Computed values

Formula	Symmetry	Theory	Formation energy from the elements [eV per atom]
tetragonal SrTiN2	P4/nmm	HSE	-1.46
YZnPO	R-3m	HSE	-2.01
orthorhombic LaCrS3	Pnma	r²SCAN	-1.78
tetragonal Ti2NbAg4Au2In	P4/mmm	r²SCAN	-0.15
tetragonal Tl2PbZrSe4	I-42m	r2SCAN+rVV10	-0.85
Ba7Cl2F12	P-6	r²SCAN	-4.03
monoclinic thionyl fluoride (SOF2)	Cm	HSE06+D3	-1.57
tetragonal HoCo2B2	I4/mmm	r²SCAN	-0.55